junction between SrₓCa₁₋ₓSnO₃ (x = 0.5) and SrZrₓSn₁₋ₓO₃ (x = 0.75) on a (001) SrZr₀.₇₅Sn₀.₂₅O₃ substrate by a dielectric-dependent hybrid + SOC (remark: this method failed a lab check: barrier for electrons) => electron barrier from Sr₀.₅Ca₀.₅SnO₃ into SrZr₀.₇₅Sn₀.₂₅O₃ 2.115 eV
Fe₄N(110)/BiFeO₃(112̄0) by r2SCAN+rVV10 => shortest interfacial contact distance 1.83 Å, interface dipole potential step ΔV -0.80 eV
Au(100)/SrBi₂O₄(100) by r2SCAN+rVV10 => shortest interfacial contact distance 2.64 Å, interface dipole potential step ΔV 1.44 eV
YRh₂–Si(111) interface by DFT (r2SCAN) => interface energy -1.08 J/m²
BaSn0.25Ti0.75O3/KTa0.5Sb0.5O3 on BaSn0.25Ti0.75O3(001) by a dielectric-dependent hybrid + SOC => hole barrier from BaSn₀.₂₅Ti₀.₇₅O₃ into KTa₀.₅Sb₀.₅O₃ 0.220 eV, calculated E_g(BaSn₀.₂₅Ti₀.₇₅O₃) 3.471 eV, calculated E_g(KTa₀.₅Sb₀.₅O₃) 4.678 eV
crystalline TiAlN2 on amorphous Al2O3 with 7 O/nm² between them by r2SCAN with HSE06 band edges (remark: a learned potential made the glass; doubtful) => hole barrier height 1.922 eV
HfIr3 on 4H-SiC(0001) by r2SCAN with HSE06 band edges (remark: this method failed its lab check) => electron barrier height 1.28 eV, hole barrier height 1.86 eV
ScFe2 on GaN(000-1) by r2SCAN with HSE06 band edges (remark: this method failed its lab check) => electron barrier height 0.34 eV, hole barrier height 2.81 eV
Ag(001) on WO3(−101) (monoclinic tungsten trioxide structure) by r2SCAN+rVV10 (remark: this method failed a lab check: a work of adhesion's change between two substrates) => reversible work per unit area to separate the interface into two free surfaces 0.72 J/m², adhesion work (no more than twice the surface energy of the metal) 0.72 J/m², contact angle (CA) 116 degrees
F-43m BP(111)B on Pmc21 InGaN2(010) [wurtzite (10-10)] by r2SCAN+rVV10 => work per unit area to separate the interface into two free surfaces 2.86 J/m², shortest interfacial contact distance 1.36 Å, interface dipole potential step ΔV 0.69 eV
RhSi(100)/YN(100) by r2SCAN+rVV10 => shortest interfacial contact distance 1.89 Å, interface dipole potential step ΔV 1.93 eV
Ca₂Ge(100)/ZnWO₄(010) by r2SCAN+rVV10 => work per unit area to separate the interface into two free surfaces 1.17 J/m², shortest interfacial contact distance 2.26 Å, interface dipole potential step ΔV -1.53 eV